First-principles data

| crystal | symmetry | system | theory | result | measured |
|---|---|---|---|---|---|
| Pd6In | R-3 | - | hybrid DFT (HSE06) | D(E) averaged from about 0.2 eV below to about 0.2 eV above EF 0.597 states/eV per atom | - |
| MnFeNi4Ga2 | P4/mmm | - | HISS | D(E) averaged from about 0.2 eV below to about 0.2 eV above EF 0.178 states/eV per atom; spin polarization near the Fermi level 34.54 %; maximum site-projected spin moment 4.042 μ_B | - |
| CrF₆Pb | R3̄m, rhombohedral | on the lattice of PbRhF6 | DFT (r2SCAN) | D(E) averaged from about 0.2 eV below to about 0.2 eV above EF 0.650 states/eV per atom; spin polarization near the Fermi level 100 %; maximum site-projected spin moment 2.039 μ_B | - |
| AlCu₄Y₅ | P4/mmm, tetragonal | on the lattice of Sc5Cu4Al | DFT (LDA) | D(E) averaged from about 0.2 eV below to about 0.2 eV above EF 0.561 states/eV per atom | - |
| PtAg2CuIn2 | P3m1 | - | DFT (r2SCAN) | D(E) averaged from about 0.2 eV below to about 0.2 eV above EF 0.242 states/eV per atom | - |
| Au6NiBi | P4/mmm | - | DFT (r2SCAN) | D(E) averaged from about 0.2 eV below to about 0.2 eV above EF 0.378 states/eV per atom; Hill shear modulus 6.11 GPa; E_Hill 18.05 GPa; C11 135.5 GPa; C12 123.2 GPa; C13 121.5 GPa | - |
| AgAlAu₄ | C2/m, monoclinic | on the lattice of Au4AgSn | DFT (LDA) | D(E) averaged from about 0.2 eV below to about 0.2 eV above EF 0.332 states/eV per atom | - |
| Bi₂Cs₃Rb₃ | P3m1, trigonal | - | vdW-DF3-opt1 | D(E) averaged from about 0.2 eV below to about 0.2 eV above EF 0.729 states/eV per atom | - |
| Zr2V2Si3 | C2/m | - | DFT (r2SCAN) | D(E) averaged from about 0.2 eV below to about 0.2 eV above EF 0.534 states/eV per atom | - |
| AgSe₂Sm | R3̄m, rhombohedral | on the lattice of NaSmSe2 | mBEEF | D(E) averaged from about 0.2 eV below to about 0.2 eV above EF 0.785 states/eV per atom; ⟨vF⟩ 1.900 10⁵ m/s; spin polarization near the Fermi level 94.59 %; maximum site-projected spin moment 5.322 μ_B | - |
| MoPd | Pm3̄m, cubic | - | DFT-PBEsol | D(E) averaged from about 0.2 eV below to about 0.2 eV above EF 1.697 states/eV per atom; ⟨vF⟩ 3.403 10⁵ m/s; relative total energy (Pmma phase taken as zero) 500.7 meV/atom | - |
| Mo₂S₂Se₄Ti | P3m1, trigonal | - | MS-B86bl | D(E) averaged from about 0.2 eV below to about 0.2 eV above EF 0.239 states/eV per atom | - |
| SSeZr | Cm, monoclinic | on the lattice of MoSSe | rev-vdW-DF2 | D(E) averaged from about 0.2 eV below to about 0.2 eV above EF 0.436 states/eV per atom | - |
| C₂Mo₂V | R3̄m, rhombohedral | - | r2SCAN+rVV10 | D(E) averaged from about 0.2 eV below to about 0.2 eV above EF 0.521 states/eV per atom | - |
| hexagonal FeGe | P6/mmm, hexagonal | - | r2SCAN-L | D(E) averaged from about 0.2 eV below to about 0.2 eV above EF 0.806 states/eV per atom; spin polarization near the Fermi level -3.54 %; maximum site-projected spin moment 1.870 μ_B | ordered moment 1.67 μB (hexagonal, for Fe, 4.2 K) |
| Cr₃Pd | Pm3̄n, cubic | - | DFT-PBEsol | D(E) averaged from about 0.2 eV below to about 0.2 eV above EF 1.440 states/eV per atom; Hill shear modulus 67.08 GPa; E_Hill 185.2 GPa; C11 423.9 GPa; C12 176.5 GPa; C44 43.41 GPa | - |